First-principles data

DFT-r2SCAN predicts that YMgAl2 [P4/mmm] has a L* value of 82, a redness (a*) of 0.00, a b* coordinate in CIELAB colour space of -3 and a C* of 3.
DFT-r2SCAN predicts that AgAu5Zn8 [I-4] has a L* value of 89, a redness (a*) of 0.00, a b* coordinate in CIELAB colour space of -1 and a C* of 1.
DFT-r2SCAN gives Hf2Pd9Al [P4/mmm] a L* value of 82, a redness (a*) of 0.00, a b* coordinate in CIELAB colour space of -2 and a C* of 2.
DFT-r2SCAN predicts that NiZnGa2 [Cmcm] has a L* value of 81, a redness (a*) of 0.00, a b* coordinate in CIELAB colour space of -4 and a C* of 4.
DFT-r2SCAN predicts that La2YCo2B2N3 [I4/mmm] has a L* value of 69, a redness (a*) of 0.00, a b* coordinate in CIELAB colour space of 5 and a C* of 5.
DFT-r2SCAN predicts that MgPd2Zn10 [Fmmm] has a L* value of 89, a redness (a*) of 1, a b* coordinate in CIELAB colour space of 3 and a C* of 3.
DFT-r2SCAN predicts that Sc2Mg2AuCd3 [P-4m2] has a L* value of 70, a redness (a*) of 10, a b* coordinate in CIELAB colour space of -5 and a C* of 11.
DFT-r2SCAN gives TaW [Cm] a L* value of 78, a redness (a*) of 1, a b* coordinate in CIELAB colour space of 2 and a C* of 2.
DFT-r2SCAN predicts that La2YPt9 [R-3m] has a L* value of 80, a redness (a*) of 2, a b* coordinate in CIELAB colour space of 4 and a C* of 4.
DFT-r2SCAN predicts that NiPdCu6 [P4/mmm] has a L* value of 83, a redness (a*) of 1, a b* coordinate in CIELAB colour space of 3 and a C* of 3.
DFT-r2SCAN predicts that Rh4InSb3 [Pm] has a L* value of 77, a redness (a*) of 1, a b* coordinate in CIELAB colour space of 4 and a C* of 4.
DFT-r2SCAN gives La6Zn5Sn [Cmmm] a L* value of 82, a redness (a*) of -3, a b* coordinate in CIELAB colour space of 6 and a C* of 6.
DFT-r2SCAN gives Mn5Fe3 [Cmmm] a L* value of 83, a redness (a*) of 0.00, a b* coordinate in CIELAB colour space of 7 and a C* of 7.
DFT-r2SCAN gives ordered Ba0.25Ca0.75Mg2 [R3m] a L* value of 89, a redness (a*) of 0.00, a b* coordinate in CIELAB colour space of 18 and a C* of 18.
DFT-r2SCAN gives HfZr2TiN [P4/mmm] a L* value of 78, a redness (a*) of 0.00, a b* coordinate in CIELAB colour space of 2 and a C* of 2.
r2SCAN+rVV10 predicts that In5SnBi2 [Pbam] has a L* value of 92, a redness (a*) of 0.00, a b* coordinate in CIELAB colour space of -1 and a C* of 1.
DFT-r2SCAN predicts that ZrRhPdAu [Pmmm] has a L* value of 84, a redness (a*) of -1, a b* coordinate in CIELAB colour space of -4 and a C* of 4.
DFT-r2SCAN predicts that LaMg2P2 [P-3m1] has a L* value of 56, a redness (a*) of -1, a b* coordinate in CIELAB colour space of -11 and a C* of 11.
DFT-r2SCAN predicts that Pt3Au2In8 [Cmmm] has a L* value of 84, a redness (a*) of 1, a b* coordinate in CIELAB colour space of 2 and a C* of 2.
DFT-r2SCAN gives AgCu2TeSe [P2_1/m] a L* value of 53, a redness (a*) of -8, a b* coordinate in CIELAB colour space of -14 and a C* of 16.
DFT-r2SCAN predicts that ScPd5Al2 [I4/mmm] has a L* value of 78, a redness (a*) of 0.00, a b* coordinate in CIELAB colour space of -3 and a C* of 3.
DFT-r2SCAN predicts that Mg5Pd4Ga [P4/mmm] has a L* value of 88, a redness (a*) of -1, a b* coordinate in CIELAB colour space of 10 and a C* of 10.
DFT-r2SCAN gives Gd3Ag2Al7 [R-3m] a L* value of 80, a redness (a*) of 0.00, a b* coordinate in CIELAB colour space of 0.00 and a C* of 0.00.
DFT-r2SCAN gives YCuAs2 [I4/mmm] a L* value of 73, a redness (a*) of 4, a b* coordinate in CIELAB colour space of 1 and a C* of 4.
DFT-r2SCAN gives Fe2RhIr [P4/mmm] a L* value of 86, a redness (a*) of -3, a b* coordinate in CIELAB colour space of 2 and a C* of 3.
DFT-r2SCAN gives ordered CuSe0.5S0.5 [P-4m2] a L* value of 89, a redness (a*) of -1, a b* coordinate in CIELAB colour space of 62 and a C* of 62.
DFT-r2SCAN gives YMgPt2 [P4/mmm] a L* value of 85, a redness (a*) of 0.00, a b* coordinate in CIELAB colour space of 10 and a C* of 10.
DFT-r2SCAN gives ordered LaNi2Sb1.5As0.5 [P-4m2] a L* value of 75, a redness (a*) of -2, a b* coordinate in CIELAB colour space of 7 and a C* of 7.
DFT-r2SCAN gives Sr3Au3Zn2 [Cmcm] a L* value of 82, a redness (a*) of 0.00, a b* coordinate in CIELAB colour space of 2 and a C* of 2.
DFT-r2SCAN gives GdCu2In [Fm-3m] a L* value of 81, a redness (a*) of 0.00, a b* coordinate in CIELAB colour space of 24 and a C* of 24.
DFT-r2SCAN gives ordered Mg0.5Zn0.5Rh [P4/mmm] a L* value of 75, a redness (a*) of 2, a b* coordinate in CIELAB colour space of -2 and a C* of 3.
r2SCAN+rVV10 predicts that ordered La2AsSe0.75S0.25 [R-3m] has a L* value of 57, a redness (a*) of -10, a b* coordinate in CIELAB colour space of -5 and a C* of 11.